Calculated properties

When the (10-10) face of Ru2B3 in P6_3/mmc, No. 194 (7.5 Å film) is calculated with r2SCAN+D3(BJ)-ATM, the surface energy is 2.92 J/m2.